## sapphire (Al2O3), Ga atom occupying an Al lattice site neighboring a N atom occupying an O lattice site (Ga_Al–N_O), charge 0, spin 1/2, about C1 symmetry, nucleus: Al with 5 O at 1.86 to 2.00 Å and 1 N at 1.89 Å, 1.89 Å from the atom with the most spin
r²SCAN on HSE06 geometries results
²⁷Al CQ: -6.10 MHz
site spin magnetisation (Voronoi-cell integration): -0.001 electrons

## wurtzite AlN (space group P63mc), S on N's site next to a vacancy of N, charge +1, spin 1/2, about C1 symmetry, nucleus: Al with 3 N at 1.87 to 1.89 Å, 3.12 Å from the atom with the most spin
DD-PBE0 on HSE06 geometries results
²⁷Al CQ: 11.0 MHz
site spin magnetisation (Voronoi-cell integration): 0.154 electrons